Within DFT-PBEsol, Al2Ru3Ta (P4/mmm) is found to have a bulk elastic modulus of 237 GPa. Within MACE-MPA-0 (machine-learned potential), KSeO4 (P-1) is found to have a bulk elastic modulus of 17 GPa. Within MACE-MPA-0 (machine-learned potential), ZnSr2P2 (Ibam) is found to have a bulk elastic modulus of 50 GPa. Within MACE-MPA-0 (machine-learned potential), PbAg2Br4 (C2/m) (remark: doubtful: the cell is unstable against strain in DFT) is found to have a bulk elastic modulus of 14 GPa. Au3Lu (Pmmn) was studied in DFT-PBEsol, where its bulk elastic modulus equals 135 GPa. Within DFT-PBEsol, Ir6Hf3ScY2 (Immm) is found to have a bulk elastic modulus of 181 GPa. Ba2Se3S (P1) was studied in PET-OMat-S+D3(BJ) (machine-learned potential), where its bulk elastic modulus equals 32 GPa. Ti2PdSiGe (Pmc21) was studied in DFT-PBEsol, where its bulk elastic modulus equals 161 GPa. Zn3Ca2 (P4/mbm) was studied in SevenNet-0 (machine-learned potential) (remark: doubtful: it relaxed to a cell whose proportions differ from the given one's by over 8%), where its bulk elastic modulus equals 36 GPa. Within DFT-PBEsol, Ni13Ti3 (P-6m2) is found to have a bulk elastic modulus of 217 GPa. AlN (F-43m) was studied in DFT (LDA), where its bulk elastic modulus equals 203 GPa. As measured, AlN (wurtzite, P63mc) has a bulk modulus of 210 GPa (derived from measured elastic constants). Within DFT-PBEsol, Ga4InAu3Ca2 (P-4m2) is found to have a bulk elastic modulus of 78 GPa.